Computed values

monoclinic HfCl$_4$ [#13] by r²SCAN+D3(BJ) (remark: doubtful) → direction-averaged hole mass m$_h$ (harmonic mean) 1.719 m_e
Ga2AlInSb4 [Pmm2], 1 + 1 superlattice by LAK → direction-averaged hole mass m$_h$ (harmonic mean) 0.061 m_e
monoclinic Mo$_2$W$_2$S$_4$Se$_3$Te [#6], 2 + 2 superlattice by r²SCAN+D3(BJ) → direction-averaged hole mass m$_h$ (harmonic mean) 0.907 m_e
monoclinic ZrCl$_4$ [#13] by PBE+D3(BJ) (remark: doubtful) → direction-averaged hole mass m$_h$ (harmonic mean) 1.855 m_e
monoclinic InGa$_2$AlP$_4$ [#6] by PBEsol+D3(BJ) → direction-averaged hole mass m$_h$ (harmonic mean) 0.237 m_e
monoclinic CsKPtC$_2$ [#10], 1 + 1 superlattice by r2SCAN meta-GGA → direction-averaged hole mass m$_h$ (harmonic mean) 0.404 m_e
trigonal YInAlN$_3$ [#156] by mBJ → direction-averaged hole mass m$_h$ (harmonic mean) 0.815 m_e
hexagonal WMoSe$_2$S$_2$ [#187], 2 + 2 superlattice by rev-vdW-DF2 → direction-averaged hole mass m$_h$ (harmonic mean) 0.754 m_e
hexagonal RbNaLi$_2$Se$_4$ [#187], 3 + 3 superlattice by DFT (PBEsol) (remark: doubtful) → direction-averaged hole mass m$_h$ (harmonic mean) 1.018 m_e
tetragonal CsRbBr$_2$ [#123], 1 + 1 superlattice by r²SCAN+SOC (remark: doubtful) → direction-averaged hole mass m$_h$ (harmonic mean) 1.204 m_e
monoclinic Cd$_3$ZnTeSSe$_2$ [#6], 1 + 1 superlattice by DFT (PBE) (remark: doubtful: the cells may differ in a second way, such as a distortion that only some of them made, so their differences needn't come from the stated change) → direction-averaged hole mass m$_h$ (harmonic mean) 0.219 m_e
Al3Ga3P4As2 [Cm], 1 + 1 superlattice by DFT (PBEsol) → direction-averaged hole mass m$_h$ (harmonic mean) 0.229 m_e